PBE run on PbSi5N8 in R-3m finished: calculated VBM–CBM gap = 0.95 eV